First-principles data

We ran HSEsol on a sheet of Ca2MnI6 in P-31m (1 layer) and found that its calculated energy gap is 4.19 eV. We ran HSE06 on La$_2$Cu$_2$O$_5$ in C2/m and found that its calculated energy gap is 0.00 eV. When K2NaNbSe4 in I-42m is calculated with r²SCAN, the harmonic mean of the directional hole effective masses is 0.894 m0. We ran PBEsol on ScSi$_2$TaO$_8$ in I-4m2 and found that its bulk modulus B$_0$ is 232 GPa. We ran BLYP+D3(BJ) on lutetium incorporated on the barium sublattice in orthorhombic barium metasilicate (x_Lu = 12.5%) and found that its calculated widest DOS gap near the Fermi level E$_F$ is 4.291 eV and its calculated highest occupied to lowest unoccupied eigenvalue gap is 0.000 eV. We ran LDA on AuCu$_4$ (010) in Immm (5.3 Å thick film) and found that its work function φ is 4.63 eV. When aluminum incorporated on the lead sublattice in TiPdPb in F-43m (sublattice concentration 1/8) is calculated with r²SCAN, the a is 6.234 Å, the average bond length at the dopant site (4 nearest neighbors) is 2.565 Å and the relative change in volume per atom is -1.607 %. We ran OFR2 on WHfTiS$_6$ in P312 (remark: doubtful) and found that its energy of mixing ΔE$_{mix}$ (reference states: WTi$_2$S$_6$ and WHf$_2$S$_6$, both in space group P-31m) is -3.847 meV/atom. We ran r2SCAN+rVV10 on SrPdSi (001) in P2$_1$3 (13.0 Å thick film) and found that its DOS near E$_F$ (about ±0.2 eV) is 0.476 states/eV per atom. When InGa$_4$BP$_6$ in Cm is calculated with PBEsol, the E$_f$ is -0.22 eV per atom. When Hf$_3$Zr$_2$N$_4$ in C2/m is calculated with HSE06, the DOS near E$_F$ (about ±0.2 eV) is 0.286 states/eV per atom. When silver incorporated on the copper sublattice (site 2 of 2) in CZSiS in Pc (sublattice concentration 1/8) is calculated with DSH, the calculated widest DOS gap near the Fermi level E$_F$ is 3.588 eV and the calculated highest occupied to lowest unoccupied eigenvalue gap is 3.588 eV. As measured, undoped Cu2ZnSiS4 (orthorhombic, wurtzite-derived, Pmn21) has a band gap of 2.94 eV. When a neutral silver vacancy in Sc$_5$Co$_2$Ag in Fmmm (32 atoms per supercell, pure elements as reference) is calculated with PBEsol, the defect formation energy is 1.42 eV. When an isolated sheet of Hf$_3$VS$_2$Se$_6$ in Cm (thickness of 2 layers) is calculated with HSE06+D3(BJ), the largest on-site spin moment is 1.192 μB. We ran HSE06 on a neutral gallium vacancy (4-fold site) in zinc gallium oxide in Imma (28 atoms per supercell, pure elements as reference) (remark: doubtful: it includes the strain energy of another functional's geometry) and found that its defect formation energy is 9.81 eV. When BaInVF$_6$ in P3m1 is calculated with WC, the calculated highest occupied to lowest unoccupied eigenvalue gap is 0.142 eV.